First-principles data

1. V_C near the interface of SiO2 on the polar faces of 4H-SiC, model 3, 3.2 Å into the 4H-SiC from interface 2, the C face, (000-1), of 4H-SiC against SiO2, at a site bonded to 4 Si: HSE06 (remark: one site in one model; the carrier is trapped on other atoms nearby; involves a charge that breaks a bond of the interface's own; this method missed its lab check) isotropic C-13 hyperfine coupling of the atom with the largest spin density, charge state -1 65.0 MHz